Simulation summary

LaZn2Sn2 (No. 139)
functional: r²SCAN
formation energy from the elements: -0.44 eV/atom

InSn2Se3 (No. 139)
functional: r²SCAN+rVV10
formation energy from the elements: -0.47 eV/atom

Sc8FeAl2 (No. 12)
functional: r²SCAN
formation energy from the elements: -0.15 eV/atom

Ag2Au4Zn3 (No. 12)
functional: r²SCAN
formation energy from the elements: -0.15 eV/atom

AgSnTeO6 (No. 15)
functional: r²SCAN
formation energy from the elements: -1.07 eV/atom

Mg6Ni5Rh (Cmmm)
functional: r²SCAN
formation energy from the elements: -0.17 eV/atom

InVI2F (No. 123)
functional: r²SCAN+U+rVV10
formation energy from the elements: -1.21 eV/atom

LuInI6 (No. 5)
functional: r²SCAN+rVV10
formation energy from the elements: -1.06 eV/atom

LaSc2Zr (No. 47)
functional: r²SCAN
formation energy from the elements: 0.10 eV/atom

CsAcMnSe3 (No. 63)
functional: r²SCAN+rVV10
formation energy from the elements: -1.70 eV/atom

SrCaRu2Si2 (P4mm)
functional: r²SCAN
formation energy from the elements: -0.68 eV/atom

Co2Al (No. 63)
functional: r²SCAN
formation energy from the elements: -0.30 eV/atom

La4NiZn (No. 11)
functional: r²SCAN
formation energy from the elements: -0.17 eV/atom

LiPbRu2O8 (No. 12)
functional: r²SCAN
formation energy from the elements: -1.08 eV/atom

Y2SeF4 (No. 166)
functional: r²SCAN
formation energy from the elements: -3.92 eV/atom

Rb6H5Cl (No. 12)
functional: r²SCAN+rVV10
formation energy from the elements: -0.60 eV/atom

Sc4RuAu3 (No. 123)
functional: r²SCAN
formation energy from the elements: -0.82 eV/atom

Li2TlInTe4 (No. 82)
functional: r²SCAN+rVV10
formation energy from the elements: -0.63 eV/atom

Sr5ZrTi4O15 (No. 123)
functional: r²SCAN
formation energy from the elements: -3.45 eV/atom

Ti2Zn2Al7 (No. 12)
functional: r²SCAN
formation energy from the elements: -0.22 eV/atom

Ba6Pd5O15 (No. 5)
functional: r²SCAN
formation energy from the elements: -1.80 eV/atom

ThCuSb (No. 187)
functional: r²SCAN
formation energy from the elements: -0.69 eV/atom

Y2Ni4CuGa3 (P-4m2)
functional: r²SCAN
formation energy from the elements: -0.50 eV/atom

AgZnGa4 (P2/c)
functional: r²SCAN
formation energy from the elements: 0.10 eV/atom

CuAg4Au4 (No. 139)
functional: r²SCAN
formation energy from the elements: -0.03 eV/atom

ZnInAlTe4 (I-4)
functional: r²SCAN+rVV10
formation energy from the elements: -0.51 eV/atom

MgMnGe2O6 (No. 15)
functional: r²SCAN+U
formation energy from the elements: -2.21 eV/atom

RbOsHBr6 (No. 1)
functional: r²SCAN+rVV10
formation energy from the elements: -0.61 eV/atom

Ca2La2Ir (P4/mmm)
functional: r²SCAN
formation energy from the elements: -0.38 eV/atom

GdYMn2Cl2 (P3m1)
functional: r²SCAN+rVV10
formation energy from the elements: -1.21 eV/atom

La5Pd6In11 (No. 65)
functional: r²SCAN
formation energy from the elements: -0.78 eV/atom

YbAcS3 (No. 63)
functional: r²SCAN
formation energy from the elements: -2.31 eV/atom